DFT results

- 2-atom Cu cluster on H-covered Si(100)-(2×1), each dimer atom bearing one H, lowest total energy among the structures sampled, no cluster-surface reaction: PBEsol (remark: the same calculation in r2SCAN+rVV10 missed its lab check; an atom lies within the surface; includes the cost of raising sunken adatoms to the surface) Eb = [n E_adatom/slab − E_cluster/slab − (n − 1) E_slab]/n 0.15 eV, adatom detachment energy (one atom, final state an isolated adatom) 0.30 eV